Computed values

PtCdAl4 (#166)
functional: PET-OMat-S (machine-learned potential)
lowest optical phonon at the zone centre (negative if imaginary): 57.35 cm⁻¹

WAlN2 (P3m1)
functional: PBEsol
lowest optical phonon at the zone centre (negative if imaginary): 172.0 cm⁻¹

Li5Al4 (#164)
functional: PBEsol
lowest optical phonon at the zone centre (negative if imaginary): 116.2 cm⁻¹

MoGeO4 (Cmmm)
functional: SevenNet-0 (machine-learned potential)
remark: not the ground state; doubtful: it relaxed to a cell whose proportions differ from the given one's by over 8%
lowest optical phonon at the zone centre (negative if imaginary): 113.6 cm⁻¹

LaLuO3 (lanthanum lutetium oxide) (#11)
functional: MACE-MPA-0 (machine-learned potential)
lowest optical phonon at the zone centre (negative if imaginary): 72.77 cm⁻¹

Ni4InSb (#187)
functional: PBE
lowest optical phonon at the zone centre (negative if imaginary): 50.54 cm⁻¹

Sn2CGe (#160)
functional: PET-OMat-S (machine-learned potential)
lowest optical phonon at the zone centre (negative if imaginary): 66.43 cm⁻¹

InBP2 (#160)
functional: PET-MAD-S 1.6 (machine-learned potential)
lowest optical phonon at the zone centre (negative if imaginary): 102.0 cm⁻¹

InGaSe2 (C2/m)
functional: PBE+D3(BJ)
lowest optical phonon at the zone centre (negative if imaginary): 37.42 cm⁻¹

InGa2P2As (#44)
functional: PBE
lowest optical phonon at the zone centre (negative if imaginary): 65.76 cm⁻¹

SnSi4C3Ge2 (#156)
functional: PBEsol
lowest optical phonon at the zone centre (negative if imaginary): 51.85 cm⁻¹

BiSb3Se2Te4 (Cm)
functional: PET-OMat-S+D3(BJ) (machine-learned potential)
lowest optical phonon at the zone centre (negative if imaginary): 42.23 cm⁻¹

GeSi2C2Sn (#119)
functional: PET-OMAD-S (machine-learned potential)
lowest optical phonon at the zone centre (negative if imaginary): 133.1 cm⁻¹

Hf2ZrS6 (#12)
functional: PBE+D3(BJ)
lowest optical phonon at the zone centre (negative if imaginary): 54.94 cm⁻¹

Ti4CrFe2Ni (R3m)
functional: PET-OMat-S (machine-learned potential)
lowest optical phonon at the zone centre (negative if imaginary): 156.5 cm⁻¹

SnGe2SeTe2 (P3m1)
functional: LDA
lowest optical phonon at the zone centre (negative if imaginary): 54.45 cm⁻¹